MgS [F-43m]; TASK; calculated bandgap 5.56 eV
trigonal La₂Pd₆Zn [P-3m1]; DFT-r2SCAN; net spin moment 0.00 μB/atom